orthorhombic Lu₂YSiC (Cmcm) | DFT (PBEsol) | crystallographic density D_x: 8.05 g/cm3 | E_compound − E_competing phases: 47 meV per atom | density of states at the Fermi energy: 0.64 per eV per atom
tetragonal TlGa₃As₄ (I4̄2m) | r²SCAN+rVV10 | crystallographic density D_x: 6.13 g/cm3 | E_compound − E_competing phases: 44 meV per atom | E_coh: 3.25 eV per atom